TiO2 (titanium dioxide) (P3121), N substitutional on O (N_{O}), on 1 of 18 sublattice sites by DFT (LDA) → net spin moment of the cell 1 μB, largest spin moment on one atom 0.712 μB
MgS (magnesium sulfide) (P63mc), Ag substitutional on Mg (Ag_{Mg}) (site 1 of 2), on 1 of 16 sublattice sites by DFT (PBEsol) (remark: doubtful: the moment doesn't fit the electron count, so bands are partly filled on this k-mesh) → net spin moment of the cell 0.838 μB, largest spin moment on one atom 0.175 μB
ZrTi3O8 (P2/m), neutral O vacancy (site 2 of 4), 48-atom cell by WC → net spin moment of the cell 2 μB, largest spin moment on one atom 0.290 μB
cubic perovskite cesium magnesium fluoride, In substitutional on Mg (In_{Mg}), doped with 25% indium by rSCAN → net spin moment of the cell 1 μB, largest spin moment on one atom 0.359 μB
Bi2 Mn1 Te4 (R-3m), neutral Bi-on-Te antisite defect (Bi_{Te}) (next to 3 Bi), 28-atom supercell by DFT (LDA) (remark: doubtful: the moment doesn't fit the electron count, so bands are partly filled on this k-mesh) → net spin moment of the cell 19.21 μB, largest spin moment on one atom 4.553 μB
alpha-iron by DFT (PBEsol) → net spin moment of the cell 33.25 μB, largest spin moment on one atom 2.103 μB; vs experiment: ordered moment = 2.22 μB (bcc, for Fe, polarised neutron diffraction)
N8 Si3 Ti3 (P-6), Ga substitutional on Ti (Ga_{Ti}), on 1 of 6 sublattice sites by DFT (LDA) (remark: doubtful: the moment doesn't fit the electron count, so bands are partly filled on this k-mesh) → net spin moment of the cell 0.795 μB, largest spin moment on one atom 0.150 μB
CdHg3I8 (P-42m), neutral I vacancy (next to 1 Cd and 1 Hg), 24-atom cell by PBE+D3(BJ) → net spin moment of the cell 1 μB, largest spin moment on one atom 0.269 μB
Ge4P2BrCl, Se substituting for Cl in a sheet, 1 in 4 by DFT (PBEsol) (remark: doubtful) → net spin moment of the cell 0.338 μB, largest spin moment on one atom 0.030 μB
Mn2SiS4 olivine, Sb substitutional on Si (Sb_{Si}), on 1 of 4 sublattice sites by LAK (remark: not the ground state) → net spin moment of the cell 39 μB, largest spin moment on one atom 4.526 μB
Al7 As5 P2 (R3m), Ge substitutional on Al (Ge_{Al}) (site 5 of 7), doped with 14.3% germanium by DFT (PBE) (remark: doubtful) → net spin moment of the cell 0.127 μB, largest spin moment on one atom 0.038 μB
Cs3 F4 Rb1 (Pm-3m), neutral vacant F site (Va_{F}) (next to 6 Cs), 32-atom supercell by DFT (PBEsol) → net spin moment of the cell 0.964 μB, largest spin moment on one atom 0.017 μB